Computed values

We ran DFT-HSE06 on InGa3P3As (R3m) (remark: without LO-TO splitting) and found that its highest zone-center phonon frequency is 374 cm-1.